First-principles data

Task: estimate the r²SCAN result for neutral gadolinium on the ruthenium site in Sr2GdRuO6 (space group P2_1/c) (40-atom cell, chemical potentials of the pure elements) (remark: not the ground state; doubtful: it includes the strain energy of another functional's geometry).
Answer: formation energy -2.0 eV

Task: estimate the HSE result for the neutral nickel vacancy (next to 6 Al, 2 Cu and 4 Ni) in Ni3CuAl2 (space group Cmmm) (36-atom cell, chemical potentials of the pure elements) (remark: doubtful: it includes the strain energy of another functional's geometry).
Answer: formation energy 1.5 eV